compound, symmetry, theory, remark, ΔE_mix vs. I4/mcm NaAgF4 and I4/mcm NaAuF4 [meV per atom]
Na2AgAuF8, "Fmmm, orthorhombic", HSE03, doubtful: it includes the strain energy of another functional's geometry, 0.696